DFT-r2SCAN run on hcp Ru (10-12)[1-210] symmetric tilt grain boundary containing P, substituting for Ru 3.4 Å from the boundary plane, one solute atom per 0.69 nm² (remark: this method missed its lab check) finished: E_seg relative to a substitutional site in bulk Ru (negative if bound) = -0.01 eV